{"formula": "CaSnZn2O4", "sg": "#44", "xc": "rev-vdW-DF2", "formation enthalpy [eV/atom]": -1.7}
{"formula": "CdCu6In", "sg": "#187", "xc": "r²SCAN", "formation enthalpy [eV/atom]": 0.0}